compound; space group; functional; result
CaOF; C2/m; LDA; "mean clamped-ion dielectric constant 2.752; direction-averaged n(0) 1.659"
Al3BN2Sb2; P3m1, #156; rMS-RPBEl; DOS within ~0.2 eV of EF 0.189 states/eV per atom